Simulation summary

compound	symmetry	case	theory	result
Pb<sub>2</sub>ZrTiO<sub>6</sub>	P4/mmm	at 7.5 GPa	PBEsol	relative volume change -3.826 %
Li<sub>3</sub>V<sub>2</sub>FeO<sub>6</sub>	P-1	-	r²SCAN	largest on-site spin moment 4.050 μB
spinel ZnGa<sub>2</sub>O<sub>4</sub>	Fd-3m	+3.6% uniaxial strain along [111]	GFN1-xTB (tight binding)	mean atomic volume 12 Å^3/atom
NbCrCSi	R3m	at 6 GPa	PBE+rVV10L	density of electronic states g(E) within roughly 0.2 eV on either side of the Fermi level 0.871 states/eV per atom; mean Fermi velocity ⟨v<sub>F</sub>⟩ 2.625 10⁵ m/s; spin polarization near the Fermi level -15.19 %; largest on-site spin moment 0.649 μB
Cu3NbTe2S2	Cmm2	on the lattice of Cu3NbSe2S2	PBEsol	calculated lowest direct bandgap 1.323 eV
Hg<sub>2</sub>ZnS<sub>2</sub>Se	P3m1	-1% uniaxial strain along [1-100]	PET-OMat-S (machine-learned potential)	frequency of the lowest Γ-point optical mode (negative values denote imaginary frequencies) 24.30 1/cm
Sn<sub>2</sub>F<sub>3</sub>I	Cmcm	-0.5% uniaxial strain along [100]	RPBE	calculated lowest direct bandgap 2.539 eV
ordered In<sub>0.5</sub>Ga<sub>0.5</sub>N	P-4m2	-	PET-OMAD-S+D3(BJ) (machine-learned potential)	mean atomic volume 13 Å^3/atom